[LDA] (11-20) hexagonal Be1 Hf1 Si1 surface (P63/mmc), t_film = 7.4 Å (remark: doubtful: it includes the strain energy of another functional's geometry): surface energy per unit area = 2.62 J m-2